First-principles data

Calculations on Mg incorporated on the Al sublattice (Mg_Al) in monoclinic Al4SiO8 (C2/m) (site 4i at 0.24 0 0.64) with r²SCAN with HSE06 band edges (remark: further charges may be stable) yield a transition level ε(0/1−) measured from the VBM of 1.64 eV and a transition level ε(0/1−) measured down from the CBM of 4.99 eV.
With HSE06, we obtain for F incorporated on the S sublattice (F_S) in defect-spinel dialuminum trisulfide (site 16h at 0 0.01 0.08) a transition level ε(1+/0) measured from the VBM of 2.54 eV and a transition level ε(1+/0) measured down from the CBM of 0.05 eV.
Calculations on the Mg–La complex (Mg_Hf–La_Hf) in monoclinic hafnium zirconate (Pc) (an ordered alloy) with PBE0 (remark: the host may rearrange around La_Hf–Mg_Hf(+2); the host may rearrange around La_Hf–Mg_Hf(+1)) yield a transition level ε(2+/1+) measured from the VBM of 0.78 eV.
With HSE06, we obtain for an O monovacancy (V_O) in tetragonal barium gallium oxide (Ba3Ga2O6) (I4/mmm) (site 8g at 0 0.5 0.09) (remark: further charges may be stable; The perfect crystal gains by a distortion that a defect or a carrier set off in another calculation, so it is probably unstable at 0 K, and these numbers are for the undistorted form) a transition level ε(2+/1+) measured from the VBM of 2.35 eV, a transition level ε(2+/1+) measured down from the CBM of 0.07 eV, a transition level ε(1+/0) measured from the VBM of 2.40 eV and a transition level ε(1+/0) measured down from the CBM of 0.02 eV.